DFT results

| Compound | Space group | Case | experiment | Method | Remark | Result |
|---|---|---|---|---|---|---|
| ordered Pt₃Si₁.₅Ge₀.₅ | #12 | - | - | DFT-PBE | - | E_form -0.59 eV per atom |
| intermetallic Fe₄Co₃Pd | #229 | neutral Co-site vacancy, 32 atoms per supercell | - | DFT-PBEsol | - | mean radial displacement of the defect's first coordination shell (positive outward) -0.115 Å; maximum host-atom displacement 0.115 Å |
| Ga₃InS₂Se₂ | #156 | - | - | PBEsol+D3(BJ) | doubtful: it includes the strain energy of another functional's geometry | E_form -0.55 eV per atom |
| Be₃S₂Te₂Zn(112̄0) slab | #160 | 7.7 Å thick film | - | DFT-PBE | - | E_vac − E_VBM 5.52 eV |
| ordered Ga₀.₅Al₀.₅P | #160 | - | - | DFT-PBE | - | average volume per atom 20.9 A^3/atom |
| ordered Ge₀.₅Si₀.₅O₂ | #4 | neutral O-site vacancy (site 1 of 4), vs. pure elements, 24 atoms/cell | - | PBE+D3(BJ) | doubtful: it includes the strain energy of another functional's geometry | energy of formation 5.05 eV |
| cobalt nickel oxide (CoNi₃O₄) | #65 | - | - | HSE03 | - | max. atomic spin moment m_s 2.634 μ_B |
| calcium magnesium oxide (CaMgO₄) | #14 | (0 0 1) surface plane, 10.3 Å thick film | - | DFT-PBEsol | - | electron affinity 1.51 eV |
| titanium niobium silicide (TiNbSi₂) | #71 | (0 1 0) surface plane, 6.7 Å thick film | - | rev-vdW-DF2 | - | workfunction 4.09 eV |
| Nb | Im-3m | (111) surface, 4.7 Å film | Nb (Im-3m): mean surface energy = 2.1 J/m² (high temperature, near melting point) | DFT-PBE | doubtful: it includes the strain energy of another functional's geometry | surface energy per unit area 2.39 J/m² |
| ordered Sc₀.₅In₀.₅N | #166 | - | - | DFT-PBEsol | - | hole eff. mass (directional harmonic avg.) 0.400 m0; G_VRH 112.5 GPa; Young's modulus (Voigt–Reuss–Hill average) 284.5 GPa; elastic modulus C11 391.6 GPa; elastic modulus C12 117.5 GPa |
| potassium gold oxide (KAuO₂) | #14 | - | - | SevenNet-l3i5+D3(BJ) (machine-learned potential) | - | Debye temperature from elastic wave velocities 232.9 K |